{"formula": "orthorhombic BiGa2Sr5", "sg": "Fmmm, #69", "case": "Al substitutional on Ga (Al(Ga)), substituted fraction x = 1/8", "xc": "rev-vdW-DF2", "density of states within about 0.4 eV of the Fermi level [states/eV per atom]": 0.842}
{"formula": "trigonal Al5Co", "sg": "P-3m1, #164", "case": "Ga substitutional on Al (Ga(Al)) (site 2 of 3), substituted fraction x = 1/20", "xc": "HSE06 hybrid DFT", "density of states within about 0.4 eV of the Fermi level [states/eV per atom]": 0.362}
{"formula": "trigonal MoNb4CN4", "sg": "P3m1, #156", "xc": "r2SCAN meta-GGA", "density of states within about 0.4 eV of the Fermi level [states/eV per atom]": 0.168}
{"formula": "CdI2-type hafnium ditelluride", "case": "Nb substitutional on Hf (Nb(Hf)), substituted fraction x = 1/9", "xc": "HSE06+D3(BJ)", "density of states within about 0.4 eV of the Fermi level [states/eV per atom]": 0.251}